Simulation summary

Task: estimate the r2SCAN+rVV10 result for Sb substituting for Te in NbWSe2Te2 in P-6m2 (12.5% Sb).
Answer: density of states within about 0.4 eV of the Fermi level 0.382 states/eV per atom

Q: What does GGA-PBEsol give for tetragonal GeSi5 in I-4m2?
A: The lattice constant a is 3.872 Å, the lattice constant c is 16.37 Å, the density is 2.883 g/cm³, the mean distance to the nearest neighbour is 2.362 Å and the shortest distance between two atoms other than H is 2.356 Å.